First-principles data

1. CCCHCHCC adsorbed on Rh(100): r²SCAN+rVV10//rev-vdW-DF2 (remark: the same calculation in rev-vdW-DF2 missed its lab check) reaction energy of formation from gaseous CH₄ and gaseous H₂ 6.49 eV
2. amorphous oxide of In and Ga in the atomic ratio 2:1, Ga atom (neighbours O at 1.82, 1.86 and 1.88 Å; H at 1.61 Å; nearest metal Ga at 3.14 Å; 1.61 Å from the defect) at an O vacancy holding one H (charge +1; as H on metal; the missing O was bonded to 2 In and 1 Ga; nearest metals Ga at 1.9 Å, In at 2.3 Å, In at 2.6 Å, In at 3.2 Å and In at 3.4 Å): DFT-r2SCAN (remark: such values missed their lab check; a learned potential made the glass) ⁷¹Ga QCC (C_Q) -15.0 MHz, EFG asymmetry parameter η 0.84
3. amorphous oxide of In and Zn in the atomic ratio 1:5, O atom (neighbours Zn at 1.96 Å (which has 4 O), Zn at 1.97 Å (4 O), Zn at 2.09 Å (5 O), In at 2.10 Å (5 O)), defect-free, melt-quenched sample 4: r²SCAN ΔSCF (remark: not checked against measurements; a learned potential made the glass) O 1s chemical shift in binding energy, referenced to the average of all O sites in the defect-free film -0.41 eV
4. AlN, complex formed by Be on the Al site and Si on the Al site (Be_Al–Si_Al), charge +1, spin 1/2, about Cs symmetry, nucleus: Al with 4 N at 1.89 to 1.90 Å, 2.84 Å from the atom with the most spin: PBEsol on HSE06 geometries (remark: the isotropic part lacks core polarization) ²⁷Al isotropic hyperfine coupling constant 7.67 MHz, axial part b of the aluminum-27 hyperfine interaction (A∥ = A_iso + 2b) 0.47 MHz